First-principles data

Pt4NiAl4Co [Amm2]; DFT-PBEsol (remark: doubtful: the cell and its end members may not have kept one structure); formation energy referenced to the Cmmm phases of Pt4NiAl5 and Pt4NiCo5 -42.29 meV per atom